| formula | symmetry | case | theory | HSE06 hole effective mass along the lightest direction [m0] | mh* in the heaviest direction (HSE06) [m0] | assured hole DOS mass mdh calculated with the HSE06 hybrid functional [m0] | hole Fermi surface complexity factor (HSE06) | assured hole Fermi surface complexity factor (HSE06) | minimum same-k energy spacing between the topmost valence band and the next near the valence band maximum in HSE06 [eV] |
|---|---|---|---|---|---|---|---|---|---|
| HgVO3 | P-1 | carriers: holes | HSE | 0.41 | 5.22 | 1.44 | 1.9 | 1.9 | 1.18 |